| Compound | Symmetry | System | Theory | Remark | Result |
|---|---|---|---|---|---|
| Ta$_3$Nb$_2$TiC$_6$ | P1 | neutral vacancy on the carbon sublattice (site 1 of 6), 24-atom cell, from the pure elements | HSE06 | doubtful: it includes the strain energy of another functional's geometry | formation energy 0.41 eV |
| Cd$_4$SSe$_2$Te | I$\bar{4}$2m | - | r²SCAN | - | calculated smallest direct gap 1.093 eV |
| Mg$_3$Se$_2$Te | Cc | antimony on the selenium site (site 1 of 2), 1 in 16 | HSE06 | - | calculated widest gap near the Fermi level 1.425 eV; calculated gap between filled and empty levels 1.000 eV; net spin moment of the cell 1 μB; largest spin moment on one atom 0.347 μB |
| Mg$_2$Cd$_3$S$_5$ (11$\bar{2}$0) surface | R$\bar{3}$m | 3.8 Å film | HSE06 | - | ionization energy 6.14 eV |